Simulation summary

Compound  Space group  Functional  Result
Ca3VN3  #176  r2SCAN+rVV10  E_form -1.27 eV/atom
B5PS4  P3m1  HSE06  average volume per atom 14.9 Å³/atom
MnIn2GaO6  P-6m2  r2SCAN  density 6.49 g/cm3; decomposition energy (negative if stable) 4 meV atom⁻¹; atomisation energy per atom 4.76 eV/atom
BaMg4GeSb2  #160  HSEsol  computed smallest valence-to-conduction band separation at the same k-point 0.93 eV; density 4.04 g/cm3; decomposition energy (negative if stable) 104 meV atom⁻¹